{"compound": "AlSi3Te6", "space_group": "P312", "method": "r2SCAN+D4", "formation energy per atom [eV/atom]": -0.1}
{"compound": "InGe₂P", "space_group": "Pmn2₁", "system": "(122) facet", "method": "r2SCAN+rVV10", "surface formation energy [J/m2]": 1.0}